Calculated properties

## non-crystalline InGaZnO4 formed by cooling at 270 kelvin per picosecond, O atom (of those within 4 Å) whose 1s level changes most at an O vacancy holding one H (charge -1; with two electrons trapped on metals)
HSE06 ΔSCF on r2SCAN geometries results
remark: not checked against measurements; a learned potential made the glass; most sites may ionize in a larger cell; some sites aren't minima in HSE06; some sites include a lasting rearrangement of the glass; most sites are probably less stable than at charge +1
1-sigma scatter of the oxygen 1s core-electron binding energy shift (ΔCEBE) across 26 sites: 0.58 eV